DFT results

formula & symmetry & case & method & magnetic moment on the Ru atom [μ_B] \\
\hline
Cu & Fm-3m & solute Ru on the (111) surface, unreconstructed, with the A step (close-packed, with a square microfacet), on the vicinal (557) surface with terraces 12.4 Å wide, one Ru per 7.6 Å of step, with Ru in place of a step-edge Cu atom & RPBE on rescaled PBEsol geometries & 1.2 \\